r²SCAN+SOC gives La2AlSi (Pmc21) a volume of 27.6 Å³/atom.